Within HSE, wurtzite AlN with Dy on 4.17% of the cation sites (stress-free, one quasi-random Al46Dy2N48 cell) (remark: the same calculation in r2SCAN+rVV10 missed its lab check) is found to have a thickness-mode electromechanical coupling coefficient kt² of 7.7 %.